Simulation summary

Compound & Case & Method & Remark & Smallest-magnitude principal value of the ²⁵Mg hyperfine tensor [MHz] & Principal value of A(²⁵Mg) with the second-largest magnitude [MHz] & ²⁵Mg principal hyperfine coupling constant of largest magnitude [MHz] \\
\hline
monoclinic HfO2 & defect pair of substitutional Mg on the Hf site and interstitial Cu, charge 0, spin 1/2, about C1 symmetry, nucleus: Mg with 6 O at 2.01 to 2.33 Å and 1 Cu at 2.46 Å, part of the defect, 2.46 Å from the atom with the most spin & HSE06 hybrid DFT & the isotropic part lacks core polarization & 0.52 & 1.04 & 1.09 \\
MgO & defect pair of substitutional B on the Mg site and substitutional N on the O site, charge +1, spin 1/2, about Cs symmetry, nucleus: Mg with 5 O at 2.04 to 2.13 Å and 1 N at 2.25 Å, 2.25 Å from the atom with the most spin, mean of 2 alike & HSE06 hybrid DFT & this charge is never the stable one; the isotropic part lacks core polarization & 0.40 & 2.37 & 2.40 \\